Calculated properties

| crystal | symmetry | case | method | remark | result |
|---|---|---|---|---|---|
| amorphous Ga-Zn oxide (Ga:Zn = 5:1) | - | O atom (bonded to 2 Ga and 2 Zn; 2.89 Å from the defect) at interstitial H (charge -1; as H on metal; nearest metals Ga at 1.5 Å, Zn at 2.2 Å, Ga at 2.7 Å, Ga at 3.0 Å and Ga at 3.3 Å) | r2SCAN | such values missed their lab check; a learned potential made the glass; usually not the lowest form at this charge; includes a lasting rearrangement of the glass | quadrupole coupling C_Q of ¹⁷O 4.85 MHz; field-gradient asymmetry η 0.75 |
| bare tetragonal SrTiO3(001), SrO-ended | - | ordered monolayer of the thiol C6H6S (R-SH → RS* + H*, R = phenyl, H* on a surface anion) | optB88-vdW on rev-vdW-DF2 geometries | not checked against measurements; a small difference, which magnifies errors | reaction energy per added molecule (on going from 2.20 to 3.30 per nm², negative if favourable) -1.0 eV |
| CH₃C(CH₂)NCH on (010)-oriented NiSi with a mixed Ni/Si terminating layer (crystal axes chosen so that b < a < c) | - | - | optB88-vdW//rev-vdW-DF2 | the same calculation in rev-vdW-DF2 missed its lab check | formation energy (against CH4(g), NH3(g) and H2(g)) 3.04 eV |
| bixbyite In2O3 | Ia-3 | Hf on In's site next to a vacancy of O, on the In site with 6 O neighbours at a mean 2.19 Å, net spin 0 μB at charge +3 and 1 μB at charge +2 | DD-r2SCAN | the pair isn't bound at some charges; such values missed their lab check | relaxation energy (charge +3, from the geometry of charge +2) 0.88 eV; Huang Rhys factor (charge +3, from the geometry of charge +2) 32; effective phonon energy (charge +3, along the +3/+2 configuration coordinate) 23 meV; effective phonon energy (charge +2, along the +3/+2 configuration coordinate) 20 meV |